First-principles data

Q: What does DFT (r2SCAN) give for InVF3 [R-3]?
A: The maximum magnetic moment on an individual atom is 2.21 Bohr magnetons, the saturation magnetic polarisation J_s is 0.00 T and the ferromagnetic stabilization energy relative to the lowest competing magnetic order is -84 meV per magnetic atom.